Simulation summary

We ran r2SCAN+rVV10 on the (031) face of Ag2Hg (Immm, orthorhombic) and found that its surface energy is 0.99 J/m². When the (110) surface of B2O3 (Imm2) is calculated with DFT (r2SCAN), the surface energy is 0.56 J/m². In the lab, B2O3 (phase not stated) shows a mean surface energy of 0.096 J/m² (solid). We ran r2SCAN+D4 on the (201) surface of Sb2TeSe2 (Pnma) and found that its surface energy is 0.20 J/m². When the (001) face of orthorhombic-II O2Zr is calculated with DFT (r2SCAN), the surface energy is 1.16 J/m². Measurements on O2Zr (amorphous) find a mean surface energy of 0.5 J/m² (surface in air, drop solution calorimetry). When the (201) surface of CsRbTlAsTe3 (P213) is calculated with r2SCAN+rVV10, the surface energy is 0.30 J/m². When the (021) surface of LiPd3H4 (Pbam) is calculated with DFT-PBEsol, the surface energy is 0.88 J/m². When the (11-23) face of Mn2SbTe (P-6m2, hexagonal) is calculated with DFT (r2SCAN), the surface energy is 0.51 J/m². When the (11-23) face of AsO6Sb3 (R-3m, rhombohedral) is calculated with r2SCAN+rVV10, the surface energy is 0.26 J/m². When the (01-15) surface of TaC (R-3m) is calculated with DFT (r2SCAN), the surface energy is 2.60 J/m². When TaC (phase not stated) is measured, the mean surface energy is 1.29 J/m² (1373 K). When the (10-11) face of DyInPt (P-62m, hexagonal) is calculated with DFT (r2SCAN), the surface energy is 1.28 J/m². When the (10-12) face of As3S3Si3TeW2 (P-6, hexagonal) is calculated with r2SCAN+rVV10 (remark: may be polar), the surface energy is 0.95 J/m². We ran DFT (r2SCAN) on the (131) face of CuHfZr (Fmmm, orthorhombic) and found that its surface energy is 1.80 J/m².